DFT results

compound  case  theory  remark  result
an extra La atom in amorphous Ta2N  relaxed from the largest voids, mean over sites  RPBE on r²SCAN geometries  the same calculation in r2SCAN missed its lab check; a learned potential made the glass; other atoms move most in some hops; an estimate, as the glass settled further at some sites; single hops understate the barrier to diffusion  saddle-point solution energy of the lowest-barrier hop vs. bulk La 3.27 eV
Ti atom inserted into amorphous Ru$_{50}$Zr$_{50}$  relaxed from the largest voids, site-averaged  r2SCAN  not checked against measurements; a learned potential made the glass; some hops end in hardly any well  saddle-point solution energy of the lowest-barrier hop vs. bulk Ti 1.05 eV
Au atom inserted into amorphous Ta$_{36}$Si$_{14}$N$_{50}$  relaxed from the largest voids, site-averaged  RPBE on r²SCAN geometries  the same calculation in r2SCAN missed its lab check; a learned potential made the glass; the glass settled further at some sites; other atoms move most in some hops; an estimate, as the glass settled further at some sites; single hops understate the barrier to diffusion  saddle-point solution energy of the lowest-barrier hop vs. bulk Au 2.83 eV